According to DFT-r2SCAN, the dilute limit of Pb doping in NiSi in Pmmn has a dissolution energy of lead of 3.13 eV, a lead solution energy E_sol at saturation of 3.13 eV and a volume change per Pb solute atom of 14.2 Å^3.
At the DFT-r2SCAN level, the dilute limit of Pb doping in Ru₂ZrY in P4/mmm shows a dissolution energy of lead of 0.22 eV, a lead solution energy E_sol at saturation of 1.55 eV and a volume change per Pb solute atom of -4.1 Å^3.
At the DFT-r2SCAN level, a dilute Pb solute in Co3Ir in Pm-3m shows a dissolution energy of lead of 1.76 eV, a lead solution energy E_sol at saturation of 1.76 eV and a volume change per Pb solute atom of 6.9 Å^3.